Simulation summary

Compound, Symmetry, Case, Theory, Remark, CBM effective mass [m₀]
monoclinic C2H6Zn, "P21/c, #14", at 3 GPa, r2SCAN+rVV10, doubtful, 1.63
trigonal BaSbAsO6, "P-31m, #162", -, PBEsol, -, 0.56
C3H6N8, P-1, at 0.5 GPa, r²SCAN, doubtful, 4.05
orthorhombic Ca2LaAuSe4, "Cmmm, #65", -, PBEsol, -, 0.22
orthorhombic Ga4BPAs4, "Imm2, #44", -, r²SCAN, -, 0.27
orthorhombic Au2ZnGeS4, "Pmn21, #31", -, LDA, -, 0.37
Bi6O8Te, R-3, -, r²SCAN, -, 0.59
BaPb2Te3, P-3m1, "+1% biaxial strain in the (0001) plane, other dimensions held", GLLB-SC, -, 0.22